First-principles data

Within r2SCAN molecular dynamics, one impact of a neutral 5 eV F atom on self-standing graphene sheet (incident along the normal, aimed at a point 0.1 Å from the highest C atom, on a line that passes 0.10 Å from C at the top and 1.36 Å from C at the top, slab at 0 K) (remark: not checked against measurements; the total energy wasn't well conserved; one trajectory, not a mean) is found to have an energy along the normal that the reflected F lacks to escape of 0.37 eV and a lateral kinetic energy of the reflected F (as it comes clear) of 0 eV.